Q: What does AM05 give for LaAlSeS in Pm (remark: doubtful: the k-points may have missed a band edge, or a crossing of bands)?
A: The reciprocal of the direction-averaged inverse hole effective mass is 0.464 m0.

Q: What does TASK give for Sn2GeSi in P-4m2?
A: The reciprocal of the direction-averaged inverse hole effective mass is 0.093 m0.

Q: What does GGA-PBEsol give for LaGe₂NbO₈ in I4̄m2 (remark: doubtful)?
A: The reciprocal of the direction-averaged inverse hole effective mass is 0.839 m0.

Q: What does HLE17 give for the Ti-Os-Ir-Al compound TiOsIrAl in F4̄3m (remark: doubtful: the gap is so narrow that the bands may be inverted)?
A: The reciprocal of the direction-averaged inverse hole effective mass is 0.162 m0.

Task: estimate the r²SCAN result for ZnSc2SnN4 in I-4 (remark: doubtful).
Answer: reciprocal of the direction-averaged inverse hole effective mass 2.285 m0

Q: What does HISS give for MgHg3S2SeTe in Cm?
A: The reciprocal of the direction-averaged inverse hole effective mass is 0.238 m0 and the alloy formation enthalpy from the Cm parent compounds Hg₄S₂SeTe and Mg₄S₂SeTe is 10.73 meV/atom.

Q: What does vdW-DF3-opt1 give for ZnAl₂SnAs₄ (zinc aluminum tin arsenide) in I4̄2m?
A: The reciprocal of the direction-averaged inverse hole effective mass is 0.131 m0.

Task: estimate the rev-vdW-DF2 result for H2GaBr5 in P1 (remark: doubtful).
Answer: reciprocal of the direction-averaged inverse hole effective mass 1.399 m0

Task: estimate the TPSS result for FrRbAg₂Te₂ (francium rubidium silver telluride) in P3̄m1.
Answer: reciprocal of the direction-averaged inverse hole effective mass 0.139 m0

Q: What does GGA-PBEsol give for FrCsIn2S4 in C2?
A: The reciprocal of the direction-averaged inverse hole effective mass is 1.359 m0, the ω_max(Γ) of the simulation cell is 336.7 1/cm and the alloy formation enthalpy from the C2/c parent compounds FrInS₂ and CsInS₂ is 0.842 meV/atom.

Task: estimate the r²SCAN result for Sc₂GaAl₂N₅ (scandium gallium aluminum nitride) in R3̄m.
Answer: reciprocal of the direction-averaged inverse hole effective mass 0.610 m0

Task: estimate the GGA-PBEsol result for KInO₂ (potassium indium oxide) in Pna2₁ (remark: doubtful).
Answer: reciprocal of the direction-averaged inverse hole effective mass 1.795 m0